| Formula | Symmetry | System | Method | Result |
|---|---|---|---|---|
| CuSbSnS4 | Imma | neutral point defect Cu(i), 28-atom host supercell, chemical potentials taken from the elemental phases | GGA-PBEsol | E_form 0.3 eV |
| MnRhCoSi | F-43m | - | GGA-PBEsol | formation energy -0.5 eV/atom |